{"compound": "rhombohedral N1 Ta1 W1", "space_group": "R-3m, No. 166", "system": "2/2 SL", "method": "GGA-PBEsol", "computed band gap [eV]": 0.00}
{"compound": "trigonal Au3 Br1 P1 Rb1", "space_group": "P3m1, No. 156", "method": "GGA-PBE", "computed band gap [eV]": 0.37}
{"compound": "rhombohedral ordered Hg0.5Zn0.5S0.5Se0.5", "space_group": "R3m, No. 160", "method": "PBE+D3(BJ)", "computed band gap [eV]": 0.25}
{"compound": "tetragonal ordered Mg0.5Cd0.5SiP2", "space_group": "I-4, No. 82", "method": "r²SCAN", "computed band gap [eV]": 1.73}
{"compound": "hexagonal ordered Al0.5Ga0.5N", "space_group": "P-6m2, No. 187", "system": "1/1 SL", "method": "HSE06@PBE", "computed band gap [eV]": 2.82}
{"compound": "Mo1 Te2", "system": "2D form, double layer, interlayer rotation 180°, Te at the Mo top site", "method": "HSE06@PBE", "computed band gap [eV]": 1.39}
{"compound": "monoclinic ordered Cd0.5Mg0.25Zn0.25Se0.25Te0.75", "space_group": "Pm, No. 6", "system": "1/1 SL", "method": "LDA (VWN)", "computed band gap [eV]": 0.67}
{"compound": "Co1 I2", "system": "2D form, 180°-twisted bilayer with I directly above non-interfacial I", "method": "LDA", "computed band gap [eV]": 0.00}
{"compound": "Ga4Sb3As", "space_group": "Cm", "method": "GGA-PBEsol", "computed band gap [eV]": 0.00, "observed": "GaAs0.25Sb0.75 (alloy, F-43m): band gap 0.68 eV (polycrystal, 300 K, optical)"}
{"compound": "LaTeF", "space_group": "P63mc", "method": "rSCAN", "computed band gap [eV]": 1.82}
{"compound": "orthorhombic ordered Hg0.5Zn0.5Se0.5Te0.5", "space_group": "Pmm2, No. 25", "method": "PBE+D3(BJ)", "computed band gap [eV]": 0.00}
{"compound": "InGaSe2", "system": "sheet, two layers, turned 180°, Se over In", "method": "LDA", "computed band gap [eV]": 0.87}
{"compound": "InGaAl4P2As4", "space_group": "Pmm2", "system": "1 + 1 superlattice", "method": "GGA-PBE", "computed band gap [eV]": 1.34}
{"compound": "A-type Y2O3", "method": "GGA-PBE", "computed band gap [eV]": 4.22, "observed": "Y2O3 (cubic, Ia-3): band gap 5.6 eV"}
{"compound": "Li3PSe2S2", "space_group": "Fmm2", "system": "1 + 1 superlattice", "method": "HSE06@PBE", "computed band gap [eV]": 3.28}
{"compound": "Sn2SeTe", "space_group": "R-3m", "method": "B3LYP", "remark": "doubtful: the step to a band edge, which was taken from another method's bands, may not hold here", "computed band gap [eV]": 0.00}
{"compound": "monoclinic Fe1 Mg1 O8 S2", "space_group": "C2/m, No. 12", "system": "1/1 SL", "method": "TPSS", "computed band gap [eV]": 0.84}
{"compound": "Bi1 Br1 In1 P1", "system": "2D form, bilayer, parallel stacking, Bi over Br", "method": "r2SCAN+D3(BJ)", "computed band gap [eV]": 0.00}
{"compound": "hexagonal Cd1 Cl1 H1 O1", "space_group": "P63mc, No. 186", "method": "r²SCAN", "computed band gap [eV]": 3.09}
{"compound": "Te2 W1", "system": "2D form, double layer, interlayer rotation 180°, Te at the W top site", "method": "HSE06", "computed band gap [eV]": 1.46}
{"compound": "trigonal ordered W0.5Mo0.5STe", "space_group": "P3m1, No. 156", "method": "GW (G₀W₀@LDA)", "computed band gap [eV]": 0.79}
{"compound": "rhombohedral Ca1 Cl4 Pb1", "space_group": "R-3m, No. 166", "system": "1/1 SL", "method": "HSE06@PBE", "computed band gap [eV]": 5.15}
{"compound": "B1 P1", "system": "2D form, 2L, θ = 0°, B-over-hollow registry", "method": "rev-vdW-DF2", "computed band gap [eV]": 0.78}
{"compound": "trigonal In1 O3 Sc1", "space_group": "P3m1, No. 156", "system": "1/1 SL", "method": "HSE06", "computed band gap [eV]": 3.65}